compound	case	method	remark	mean Born effective charge of Be along a [e]	mean Born effective charge of Be along b [e]	mean Born effective charge of Be along c [e]	mean Born effective charge of Ti along a [e]	mean Born effective charge of Ti along b [e]	mean Born effective charge of Ti along c [e]
anatase-type TiO2 doped with 1 Ti-site Be and 2 O-site F per 16 formula units	most stable configuration found, fully relaxed cell, P1 symmetry, ideal anatase axes with a ≤ b	PBEsol on r2SCAN+rVV10 geometries	not checked against measurements	2.50	2.13	2.54	6.32	6.45	5.47
rutile TiO2 with 1 Be for Ti and 2 Ta for Ti in 16 formula units	lowest arrangement found, stress-free, space group Cm, the ideal rutile cell's axes a ≤ b	PBEsol on r2SCAN+rVV10 geometries	not checked against measurements; the rutile cell is partly reconstructed; the rutile cell can't hold a distortion that may lower it	2.34	1.84	2.54	5.82	5.93	7.30